Computed values

At the r2SCAN meta-GGA level, LiZrIn2 (space group Fm-3m) shows a calculated density of 6.41 g/cc, an energy relative to competing phases of 183 meV/atom, a cohesive energy of 3.24 eV/atom and a density of states at the Fermi level of 0.58 per eV per atom.